monoclinic-phase HfO2 (-111), bare prior to replacing O with 2 Cl (0.8 per square nanometre), recoil ejection of HfCl from the surface, collective outward-normal kick to HfCl including bridging ligands, 5 Hf-O, 1 Hf-Cl and 1 Cl-Hf surface bonds, Hf 1.77 Å below the highest atom, 1.31 nm² cell, 0 K
functional: RPBE on r2SCAN geometries
remark: not checked against measurements
frozen-atom removal energy (to take neutral HfCl far away with every atom frozen): 18.68 eV